Calculated properties

SiCl adsorbed on Mo(110), 1.12 nm² surface supercell by rev-vdW-DF2 -> Φ(θ = 8.9 nm⁻²) 5.19 eV, layer-averaged Bader charge of the adsorbates at a surface density of 8.9 nm⁻² -0.15 e, Φ(θ = 10.7 nm⁻²) 5.02 eV, layer-averaged Bader charge of the adsorbates at a surface density of 10.7 nm⁻² -0.11 e